Simulation summary

Compound, Symmetry, Method, Conduction-band effective mass along a [m_e], Electron effective mass along the b axis [m_e], Electron effective mass along c [m_e]
ScAsTe, Pnma, r²SCAN, 0.40, 0.40, 0.42